Computed values

HSE06 run on Pb8Sn2S5Se5 in P-1, neutral Sn-on-Pb antisite (site 4 of 4), 40-atom cell finished: calculated maximum bandgap in the neighbourhood of the Fermi energy = 0.302 eV, calculated energy of the lowest unoccupied state relative to the highest occupied state = 0.302 eV
r2SCAN+D3(BJ) run on BaH₂Cu₃V₂O₁₀ in C2/m, monoclinic (remark: not the ground state) finished: calculated maximum bandgap in the neighbourhood of the Fermi energy = 0.877 eV, calculated energy of the lowest unoccupied state relative to the highest occupied state = 0.601 eV